Computed values

ordered Mg0.5Zn0.5S0.25Se0.75 (space group P3m1, No. 156), +1% biaxial strain in the (0001) plane | PET-MAD-S 1.6 (machine-learned potential) | energy relative to the unstrained cell 1.553 meV/atom | mean in-plane stress, positive in tension 1.038 GPa
Hg7SeSTe5 (space group Cm), +0.75% biaxial strain in the (001) plane | Stillinger-Weber (force field) | energy relative to the unstrained cell 0.772 meV/atom | mean in-plane stress, positive in tension 0.522 GPa
cubic sodium metatantalate (space group Pm-3m, No. 221), +2% biaxial strain in the (001) plane | SevenNet-0 (machine-learned potential) | energy relative to the unstrained cell 14.07 meV/atom | mean in-plane stress, positive in tension 8.579 GPa
NaLiNb2O6 (space group R3), -1% uniaxial strain along [0001] | PBEsol | energy relative to the unstrained cell 0.713 meV/atom | uniaxial stress, positive in tension -1.770 GPa
CoNiAl2 (space group P4/mmm, No. 123), +2.4% biaxial strain in the (100) plane, other dimensions held | EAM (force field) | energy relative to the unstrained cell 14.79 meV/atom | mean in-plane stress, positive in tension 8.229 GPa
Gd2Sn2O7 (space group Fd-3m), -1.5% biaxial strain in the (001) plane | PET-OMat-S (machine-learned potential) | energy relative to the unstrained cell 6.158 meV/atom | mean in-plane stress, positive in tension -4.970 GPa
Co3NiSi8 (space group C2/m, No. 12), -1% uniaxial strain along [100] | GFN1-xTB (tight binding) | energy relative to the unstrained cell 0.594 meV/atom | uniaxial stress, positive in tension -1.392 GPa
Ba2TiTaO6 (space group P4/mmm, No. 123), -1.5% biaxial strain in the (001) plane | MACE-MPA-0 (machine-learned potential) | energy relative to the unstrained cell 6.308 meV/atom | mean in-plane stress, positive in tension -5.006 GPa
vanadium(III) nitride (space group P63/mmc, No. 194), -3% biaxial strain in the (0001) plane, other dimensions held | PET-OMat-S (machine-learned potential) | energy relative to the unstrained cell 37.27 meV/atom | mean in-plane stress, positive in tension -24.56 GPa
zinc-blende AlAs (space group F-43m), +1.5% uniaxial strain along [111], other dimensions held | GFN1-xTB (tight binding) | energy relative to the unstrained cell 1.696 meV/atom | uniaxial stress, positive in tension 1.678 GPa
SnPb2S3 (space group Immm, No. 71), +1.5% biaxial strain in the (001) plane | PBE | energy relative to the unstrained cell 3.725 meV/atom | mean in-plane stress, positive in tension 1.464 GPa
ScGe2SbTe5 (space group P3m1), -1.2% biaxial strain in the (0001) plane | LDA | energy relative to the unstrained cell 2.461 meV/atom | mean in-plane stress, positive in tension -1.160 GPa